Computed values

1. Al3In3N5P in No. 156, (0001) biaxial strain, ε = +0.8%: PET-OMAD-S (machine-learned potential) atomic volume 14 Å³/atom
2. GaB3N3Sb in No. 25: revPBE+D3(BJ) atomic volume 12 Å³/atom